Within DFT-r2SCAN, the (11-20) surface of NaMoO2 (R-3m) (7.1 Å film) is found to have a WF of 2.35 eV. Within DFT-PBE, tetragonal CdPbSe$_2$ (No. 123) is found to have a calculated bandgap of 0.00 eV. Pb substituting for Ga (site 2 of 2) in Ga3Al2N5 (I-4m2) (1 in 15) was studied in DFT (LDA) (remark: doubtful: it includes the strain energy of another functional's geometry), where its substitutional energy equals 4.43 eV. rhombohedral ordered Ba$_{0.5}$Sr$_{0.5}$Nb$_3$O$_6$ (No. 160) was studied in DFT-PBEsol, where its formation energy from the elements equals -2.30 eV atom⁻¹. The (10-11) surface of alpha-MoB2 (P6/mmm) (6.1 Å film) was studied in DFT-r2SCAN, where its WF equals 4.73 eV. The $\mathrm{Pb_{Bi}}$ defect in tetragonal La$_2$BiO$_2$ (No. 139) (1/5 substitution) was studied in PBE+D3(BJ) (remark: doubtful: it includes the strain energy of another functional's geometry), where its substitutional energy equals 0.83 eV. orthorhombic In$_4$Al$_2$B$_2$Sb$_3$As$_5$ (No. 38) was studied in SCAN, where its mean atomic volume equals 24.8 A^3/atom. In experiments on bulk LiNbO3 (R3c), the smallest direct gap is 4.0 eV (single crystal, 298 K, direct transition). Within DFT-PBE, the (11$\bar{2}$0) surface plane of trigonal LiNbO$_3$ (5.2 Å thin film) is found to have a calculated lowest direct bandgap of 3.522 eV.